Within MACE-MPA-0 (machine-learned potential), BrCs3I2 in #123 (biaxial ε∥ = +1%, (001) plane) (remark: without LO-TO splitting) is found to have a highest zone-center phonon of 115 cm⁻¹.
Within SevenNet-0 (machine-learned potential), ScBa2TaO6 in P4/mmm (remark: without LO-TO splitting) is found to have a highest zone-center phonon of 742 cm⁻¹.